Calculated properties

Zr4Au4AlGa3 intermetallic (space group P-43m, cubic), uniaxially strained by +2% along [001]
functional: HSE06
energy at which optical absorption first reaches 10 per micrometre: 1.295 eV
reflectance R at λ = 589 nm: 46.52 %
real refractive index (589 nm): 4.942
imaginary part of the refractive index at 589 nm: 1.288
real refractive index (193 nm): 1.508
imaginary part of the refractive index at 193 nm: 2.100

4H-S2Sn, uniaxially strained by +1% along [11-20]
functional: rev-vdW-DF2
energy at which optical absorption first reaches 10 per micrometre: 2.024 eV
reflectance R at λ = 589 nm: 32.85 %
real refractive index (589 nm): 3.595
imaginary part of the refractive index at 589 nm: 0.549
real refractive index (193 nm): 1.840
imaginary part of the refractive index at 193 nm: 2.796
lab value: unstrained S2Sn (P-3m1): refractive index = 2.85 (in the basal plane)

lithium nitride (Li3N) (space group Pm-3m, cubic)
functional: r2SCAN
energy at which optical absorption first reaches 10 per micrometre: 2.706 eV
reflectance R at λ = 589 nm: 21.08 %
real refractive index (589 nm): 2.691
imaginary part of the refractive index at 589 nm: 0.125
real refractive index (193 nm): 0.774
imaginary part of the refractive index at 193 nm: 1.247
lab value: Li3N (P6/mmm): refractive index = 2.12 (at 589 nm, only one index listed)

Ag2BeSSnTe3 (space group P1, triclinic)
functional: PBEsol
energy at which optical absorption first reaches 10 per micrometre: 1.159 eV
reflectance R at λ = 589 nm: 29.25 %
real refractive index (589 nm): 3.082
imaginary part of the refractive index at 589 nm: 0.873
real refractive index (193 nm): 1.573
imaginary part of the refractive index at 193 nm: 2.026